DFT results

| formula | space group | case | method | remark | result |
|---|---|---|---|---|---|
| tetragonal YSc4AlN6 | #99 | -1% biaxial strain in the (001) plane | vdW-DF-C09 | doubtful: the average over energy may be far from the value at the Fermi level itself, and can even change the other way | density of electronic states g(E) within roughly 0.4 eV on either side of the Fermi level 0.035 states/eV per atom |
| rhombohedral AlNb2Mo3Co7 | #160 | - | PBE | - | density of electronic states g(E) within roughly 0.4 eV on either side of the Fermi level 1.219 states/eV per atom; spin polarization near the Fermi level -5.68 %; maximum atom-resolved spin moment 1.113 Bohr magnetons |
| tetragonal CuMgO2 | #123 | on the lattice of CuMnO2 | PBE | - | density of electronic states g(E) within roughly 0.4 eV on either side of the Fermi level 0.391 states/eV per atom; maximum atom-resolved spin moment 0.000 Bohr magnetons |
| monoclinic Fe5Pt3Ni4 | #6 | -1.2% biaxial strain in the (001) plane | PBEsol | - | density of electronic states g(E) within roughly 0.4 eV on either side of the Fermi level 1.002 states/eV per atom; spin polarization near the Fermi level -30.00 %; maximum atom-resolved spin moment 2.783 Bohr magnetons; strain energy E_s 4.363 meV per atom; average in-plane stress (tensile positive) -4.907 GPa |
| trigonal Ta2NbVGe2 | #156 | - | PBE | - | density of electronic states g(E) within roughly 0.4 eV on either side of the Fermi level 0.638 states/eV per atom |
| orthorhombic Se2MoO9 | #65 | - | PBE | doubtful | density of electronic states g(E) within roughly 0.4 eV on either side of the Fermi level 0.294 states/eV per atom |
| monoclinic Nb6C5 | #12 | -1.2% uniaxial strain along [100] | PBE | - | density of electronic states g(E) within roughly 0.4 eV on either side of the Fermi level 0.354 states/eV per atom; strain energy E_s 2.239 meV per atom; tension-positive uniaxial stress -4.561 GPa |
| orthorhombic Hf2ZrNbO8 | #25 | - | PBE+U | doubtful | density of electronic states g(E) within roughly 0.4 eV on either side of the Fermi level 0.258 states/eV per atom |